Calculated properties

## pyrochlore-type lanthanum zirconate
r2SCAN results
thermal pressure coefficient at room temperature (r2SCAN): 4.85 MPa/K